* chlorinated monoclinic HfO2(-111) (2.3 terminal Cl nm⁻², 6.9 bridging Cl nm⁻²), recoil ejection of HfCl3 from the surface, kick along the outward normal to the group HfCl3 as a whole with ligands that it shared with its neighbours, which has 4 Hf-O and 5 Cl-Hf bonds to the surface and whose Hf lies 2.16 Å below the highest atom, 1.31 nm² cell at 0 K, one trajectory after a recoil of 17.21 eV: r2SCAN molecular dynamics (remark: may be off, as the trajectory didn't conserve energy well) force pulling the HfCl3 fragment back toward the surface at 160.53 fs 1.04 eV/Å, force pulling the HfCl3 fragment back toward the surface at 199.53 fs 0.43 eV/Å, force pulling the HfCl3 fragment back toward the surface at 238.53 fs 0.30 eV/Å, force pulling the HfCl3 fragment back toward the surface at 280.53 fs 0.60 eV/Å, force pulling the HfCl3 fragment back toward the surface at 325.53 fs -0.22 eV/Å, force pulling the HfCl3 fragment back toward the surface at 370.52 fs -0.05 eV/Å
* adsorbed N2 on rutile TiO2(110) after chlorination to 2.6 terminal plus 2.6 bridging Cl per nm², coverage 0.87 per nm², intact: r2SCAN+rVV10 surface deformation energy 0.04 eV, deformation energy of the adsorbate 0.00 eV, interaction energy between the distorted adsorbate and distorted surface -0.47 eV, dispersion component of the adsorption energy from the nonlocal correlation functional -0.17 eV, ΔZPE of adsorption 0.05 eV, highest normal-mode wavenumber of the adsorbate in the harmonic approximation 2436 cm-1